First-principles data

We ran r2SCAN+U on BaGa3Cr9O19 (P63mc) and found that its electron mass (in the ab plane) is 1.6 m_e. We ran r2SCAN meta-GGA on rhombohedral AgNbO3 (silver niobate) (R3c, No. 161) and found that its distance to the next valence band is 0.00 eV. When tetragonal Y5Rh2Bi intermetallic (I4/mcm, No. 140) is calculated with r2SCAN meta-GGA, the nearest neighbours (Y–Rh) is 2.89 Å and the nearest neighbours (Y–Bi) is 3.34 Å. We ran r2SCAN meta-GGA on tetragonal NaGa4 intermetallic (I4/mmm, No. 139) and found that its shear modulus is 26.1 GPa, its Young's modulus is 67.1 GPa, its Poisson ratio is 0.28, its density is 5.12 g/cm³, its hydrostatic bulk modulus is 50.8 GPa and its universal anisotropy index is 0.60. When orthorhombic LaRuZn2 intermetallic (Pnma, No. 62) is calculated with r2SCAN meta-GGA, the shear modulus is 27.1 GPa, the Young's modulus is 73.7 GPa, the Poisson ratio is 0.36, the density is 7.87 g/cm³, the hydrostatic bulk modulus is 84.9 GPa and the universal anisotropy index is 0.95. When hexagonal zirconium molybdenum silicide Zr9Mo4Si (P6_3/mmc, No. 194) is calculated with r2SCAN meta-GGA, the width of hyperbolic range is 0.00 eV and the mean interband ε2 from 800 to 2500 nm is 51. When Ca3Cu2Br8 (C2/m) is calculated with r2SCAN+rVV10 shifted to the HSE06 gap, the onset of direct absorption at 1 per μm is 4.16 eV, the calculated onset above band gap is 0.07 eV, the onset of direct absorption at 10 per μm is 4.59 eV, the direct absorption at 589 nm is 0.00 per μm and the efficiency of an ideal solar cell 0.5 μm thick by direct absorption is 0.0 %. We ran r2SCAN+rVV10 on monoclinic rubidium silver lanthanum bromide RbAgLaBr5 (C2/c, No. 15) and found that its energy above hull is 94 meV/atom, its cohesive energy is 3.64 eV/atom and its density is 4.16 g/cm³.